We ran r2SCAN on Tc2Al2GeSi in P4mm and found that its mass density is 7.07 g/cm^3, its energy above the convex hull of competing phases is 11 meV atom⁻¹ and its atomisation energy per atom is 5.27 eV atom⁻¹.
When Cd3Zn2S5 in C2 is calculated with r2SCAN+rVV10, the mass density is 4.63 g/cm^3, the energy above the convex hull of competing phases is 8 meV atom⁻¹ and the atomisation energy per atom is 3.13 eV atom⁻¹.
When PbSb2O6-type strontium metaantimonate in P-31m is calculated with r2SCAN+rVV10, the mass density is 5.49 g/cm^3, the energy above the convex hull of competing phases is -86 meV atom⁻¹ and the atomisation energy per atom is 4.87 eV atom⁻¹.
When NaBaSb in P4/nmm is calculated with r2SCAN, the mass density is 4.39 g/cm^3, the energy above the convex hull of competing phases is 21 meV atom⁻¹ and the atomisation energy per atom is 2.94 eV atom⁻¹.
When MgZrIr2Sb2 in P-4m2 is calculated with r2SCAN, the mass density is 9.94 g/cm^3, the energy above the convex hull of competing phases is 28 meV atom⁻¹, the atomisation energy per atom is 5.21 eV atom⁻¹ and the Fermi-level density of states is 0.48 per eV per atom.
When Y4Co2Ni2Sn in Immm is calculated with r2SCAN, the mass density is 6.34 g/cm^3, the energy above the convex hull of competing phases is 99 meV atom⁻¹, the atomisation energy per atom is 4.63 eV atom⁻¹ and the Fermi-level density of states is 0.44 per eV per atom.
When strontium hexafluorozirconate in Cmme is calculated with r2SCAN, the mass density is 4.41 g/cm^3, the energy above the convex hull of competing phases is -9 meV atom⁻¹ and the atomisation energy per atom is 5.76 eV atom⁻¹.
We ran r2SCAN on CaTb2Mg2Ni3 in Cm and found that its mass density is 5.58 g/cm^3, its energy above the convex hull of competing phases is 92 meV atom⁻¹ and its Fermi-level density of states is 0.73 per eV per atom.
When AcGaSi in Pmma is calculated with r2SCAN, the mass density is 7.34 g/cm^3, the atomisation energy per atom is 4.39 eV atom⁻¹ and the Fermi-level density of states is 0.279 per eV per atom.
When Cs2Ag3Te2F in C2/m is calculated with r2SCAN+rVV10, the mass density is 6.08 g/cm^3, the energy above the convex hull of competing phases is 27 meV atom⁻¹ and the atomisation energy per atom is 3.18 eV atom⁻¹.
When HoThAl4 in P6/mmm is calculated with r2SCAN, the mass density is 6.46 g/cm^3, the energy above the convex hull of competing phases is 37 meV atom⁻¹ and the Fermi-level density of states is 0.31 per eV per atom.
We ran r2SCAN+rVV10 on CaMgCl4 in P2/m and found that its mass density is 2.30 g/cm^3, its energy above the convex hull of competing phases is 38 meV atom⁻¹ and its atomisation energy per atom is 4.03 eV atom⁻¹.
When scandium aluminate in R-3 is calculated with r2SCAN, the mass density is 3.97 g/cm^3 and the atomisation energy per atom is 6.74 eV atom⁻¹. Experimentally, ScAlO3 (perovskite, Pnma) has a density of 4.28 g/cm³.
We ran r2SCAN+rVV10 on KAgMg2Cl6 in Pmc2_1 and found that its mass density is 3.08 g/cm^3, its energy above the convex hull of competing phases is 36 meV atom⁻¹ and its atomisation energy per atom is 3.47 eV atom⁻¹.
When calcium peroxide in I4/mmm is calculated with r2SCAN, the mass density is 3.33 g/cm^3 and the atomisation energy per atom is 4.67 eV atom⁻¹. As measured, it has a density of 3.23 g/cm³.
We ran PBE on CsTa2CP2 in P4/mmm and found that its mass density is 6.84 g/cm^3, its energy above the convex hull of competing phases is 335 meV atom⁻¹, its atomisation energy per atom is 5.63 eV atom⁻¹ and its Fermi-level density of states is 0.84 per eV per atom.
When Ba2BiAlO6 in Fm-3m is calculated with r2SCAN+rVV10, the mass density is 7.58 g/cm^3, the energy above the convex hull of competing phases is 0 meV atom⁻¹ and the atomisation energy per atom is 5.32 eV atom⁻¹.
We ran r2SCAN on BaAgAs in P4/nmm and found that its mass density is 6.45 g/cm^3, its energy above the convex hull of competing phases is 125 meV atom⁻¹ and its atomisation energy per atom is 3.41 eV atom⁻¹.
When ZrSiSb in P4/nmm is calculated with r2SCAN+rVV10, the mass density is 6.61 g/cm^3, the energy above the convex hull of competing phases is 10 meV atom⁻¹, the atomisation energy per atom is 5.19 eV atom⁻¹ and the Fermi-level density of states is 0.33 per eV per atom.
When HgBeO2 in P4_2/mmc is calculated with r2SCAN+rVV10, the mass density is 4.61 g/cm^3 and the atomisation energy per atom is 4.08 eV atom⁻¹.
When zinc tetraborate in Cmcm is calculated with r2SCAN+rVV10, the mass density is 4.07 g/cm^3, the energy above the convex hull of competing phases is -4 meV atom⁻¹ and the atomisation energy per atom is 6.38 eV atom⁻¹.
We ran r2SCAN+rVV10 on scotlandite (lead sulfite) and found that its mass density is 6.61 g/cm^3 and its energy above the convex hull of competing phases is 97 meV atom⁻¹. As measured, it has a density of 6.456 g/cm³ (scotlandite, calculated from X-ray cell).
When La2GeCl2 in P-3m1 is calculated with r2SCAN+rVV10, the mass density is 4.86 g/cm^3 and the atomisation energy per atom is 5.04 eV atom⁻¹.
We ran r2SCAN on lithium antimonate in R-3 and found that its mass density is 5.19 g/cm^3, its energy above the convex hull of competing phases is 30 meV atom⁻¹ and its atomisation energy per atom is 4.35 eV atom⁻¹.